First-principles data

[DFT-HSE06] CrPO4, sheet: net spin moment = 0.5 μB per atom
[DFT-HSE06] Fe₂PO₅ (Imma, no. 74): net spin moment = 0.0 μB per atom